DFT results

bare, unpassivated NiSi(010) (space group No. 62, Pnma setting, b shortest), surface Ni atom (bonded to 4 Si, and to C of the adsorbate; level with the adsorbate-free surface's top heavy atom) beside reacted CF3COOH (split into OH (on Si) and C2F3O (on Ni and Si)), coverage 0.89 per nm² | RPBE ΔSCF on r²SCAN+rVV10 geometries (remark: its lab check passed, but had no case like this; the thin slab distorts; the surface is metastable, as it has a lower form; its calibration, in a metal, may not carry over; other products may be lower) | Ni 2p3/2 core-electron binding energy (CEBE) from EF on a scale anchored to one measured line 853.00 eV
bare NiAl(110), surface Ni atom (bonded to 6 Al and 4 Ni, and to Cl of the adsorbate; 0.1 Å below the adsorbate-free surface's top heavy atom; one of 2 alike) beside adsorbed atomic Cl, coverage 1.08 per nm² | PBEsol ΔSCF on r²SCAN+rVV10 geometries (remark: its lab check passed, but had no case like this) | Ni 2p3/2 core-electron binding energy (CEBE) from EF on a scale anchored to one measured line 852.43 eV | Ni 2p3/2 chemical shift referenced to the substrate's own Ni 2p3/2 line -0.44 eV